Simulation summary

Ca₄Cu (C2/m) / DFT-r2SCAN / λ_ep⟨(ħω)²⟩ with the r²SCAN functional 28 meV² / r2SCAN logarithmically averaged phonon energy ħω_log 8.9 meV
In₂SbP (I-42d) / r²SCAN+rVV10 / total magnetic moment per atom 0.00 μ_B/atom
SrNi₂Ge (P6₃/mmc) / r²SCAN+rVV10, from the optical spectrum / free-carrier plasma frequency ω_p 5.38 eV
Ho3Cu4Ge4 (Immm) / DFT-r2SCAN / r2SCAN plasma frequency 3.26 eV / τ_Drude(300 K) 22.3 fs / phonon-limited temperature coefficient of resistivity α (300 K) 0.356 % per K / resistivity anisotropy ρ_max/ρ_min 2.43 / ρ_el-ph (T = 300 K, lowest-resistivity direction) 13.78 uOhm cm
Hf₅Sn₃ (P6₃/mcm), (10-12) surface plane / DFT-r2SCAN / work function Φ 4.13 eV
Sc₄Pd₃Cu (P4/mmm), (110) surface plane / DFT-r2SCAN / work function Φ 3.58 eV
PtTeO₄ (C2/c) / DFT-HSE06 / largest principal value of the lattice thermal conductivity tensor at 300 K (HSE06, phonon BTE) 11.17 W/(m K)
CuGa3As2Se2 (P-4m2) / r²SCANh / volume 22.2 Å3/atom
La₂PdAs₂ (P6₃/mmc) / DFT-r2SCAN / modulus of rigidity 42 GPa / Young modulus 108 GPa
Sm₆MgGe₂S₁₄ (P3) / r²SCAN, of the electrons alone, at long wavelengths / optical anisotropy Δn 0.020 / index of refraction (n) 2.579
GaAlN₂ (Pmc2₁) / r²SCAN with the gap of HSE06, with independent particles / n_max at 450 nm 2.21
Mn₄Fe₂Ga₃ (I4/mmm) / DFT-r2SCAN / theoretical density 7.36 g/cm3 / E_hull (compound itself excluded from the hull) 67 meV/atom / E_coh 3.53 eV atom⁻¹ / total density of states (TDOS) at E_F 0.52 per eV per atom
CaSb₂Te₄ (R-3m) / a photodiode's simulation (drift-diffusion, with HSE06's gap and carriers and r²SCAN+rVV10's spectrum) / PD bandwidth 8.83 GHz / bandwidth-efficiency product 8.83 GHz / saturation photocurrent per unit area 1905.0 A/cm² / photodiode quantum efficiency (QE) at 850 nm 100 %
Ba₃GeO₄ (Pmn2₁), (100) surface plane / DFT-r2SCAN / surface formation energy 0.29 J m⁻²
Sc₄Ir₂In₅ (Pbam) / DFT-r2SCAN / calculated band gap 0.00 eV
Sr₂SbCl (I4₁/amd) / DFT-r2SCAN / formation energy per atom -1.85 eV atom⁻¹
KAsO3 (P-1) / DFT-r2SCAN / BTE-calculated LTC along the a axis at 300 K using r2SCAN 0.54 W/(m K) / lattice thermal cond. κ_latt ∥ b (T = 300 K, r2SCAN, Boltzmann eq.) 0.56 W/(m K) / κ_ph ∥ c (300 K, BTE, r2SCAN) 0.53 W/(m K) / phonon mean-free-path at a normalised accumulated thermal conductivity of 0.5 at 300 K (Peierls–Boltzmann equation, r²SCAN) 5.3 nm / lattice contribution to the thermal conductivity at 300 K (directional average, single isotope per element, r2SCAN + BTE) 0.56 W/(m K) / four-phonon scattering fraction for heat-carrying modes at 300 K from the Boltzmann transport equation with r2SCAN 25.6 %
Cs2ReCl6 (Fm-3m), gap: HSE06, wavelength: 589, thickness: 500 / r²SCAN+rVV10 / calculated Kane parameter E_p for the transition across the lowest direct bandgap 0.01 eV
Bi2Te (P-3m1) / DFT (LDA) / modulus of rigidity 25 GPa / Young modulus 63 GPa
TiNb₅C₅ (C2/m) / isotropic Eliashberg theory in PBEsol / isotropic Eliashberg T_c 0.6 K
BaGaIO₆ (P312) / DFT-HSE06 / calculated band gap 4.60 eV
MnCo₅Al₄ (P4/mmm) / DFT-r2SCAN (remark: the magnetic order is undecided) / total magnetic moment per atom 0.48 μ_B/atom
Cu2MgSiTe4 (I-42m) / Boltzmann equation in r²SCAN+rVV10 / proportion of κ_L due to wave-like phonon tunnelling at 300 K (Boltzmann equation, r2SCAN) 1.12 % / κ_L,max/κ_L,min at 300 K (r2SCAN, BTE) 1.26 / minimum over directions of the lattice thermal conductivity κ_l at 300 K from r2SCAN Boltzmann transport 5.19 W/(m K) / mean relative spectral width of the phonon modes at 300 K from Boltzmann transport theory at the r²SCAN level 1.26 % / average κ_lat (r2SCAN+vdW, 300 K) 6.08 W/(m K)
CuZn2InSe4 (I-42m) / ensemble Monte Carlo (on r²SCAN's valleys corrected by HSE06) / electron drift velocity reduction from E_peak to 2E_peak 32 % / peak electron drift velocity 1.78 10⁷ cm/s / field required for 90% of maximum electron velocity 12 kV/cm / μ_e along the field (Monte Carlo) 1600 cm² V⁻¹ s⁻¹ / threshold field E_th for peak electron velocity 16 kV/cm / average electron energy at 100 kV/cm 0.904 eV